Simulation summary

With PET-OMat-S (machine-learned potential), we obtain for Pt2Pd2SiGe (space group P4mm) (1 + 1 superlattice) an elastic Debye temperature of 231.2 K.

With PBEsol, we obtain for La2FeRuAl6 (space group P4/mmm) (1 + 1 superlattice) an elastic Debye temperature of 430.0 K.

Calculations on tetragonal NiPt2Pd2Fe3 (space group I4mm) (1/1 SL) with EAM (force field) yield an elastic Debye temperature of 291.3 K.

With PBEsol, we obtain for monoclinic ordered Ru2Si0.5Ge0.5 (space group P21/c) (2/2 SL) an elastic Debye temperature of 451.3 K.

Calculations on TaNb2Mo3 (space group Cmmm) with PET-OMat-S (machine-learned potential) yield an elastic Debye temperature of 301.2 K.

Calculations on cubic PtCuCr6 (space group Pm-3) (1/1 SL) with SevenNet-0 (machine-learned potential) yield an elastic Debye temperature of 273.2 K.

With PET-OMat-S (machine-learned potential), we obtain for rhombohedral ordered Mo1.5W1.5Si (space group R32) (1/1 SL) an elastic Debye temperature of 463.6 K.

Calculations on orthorhombic Al3CuPt4 (space group Pmmm) with MACE-MPA-0 (machine-learned potential) yield an elastic Debye temperature of 310.2 K.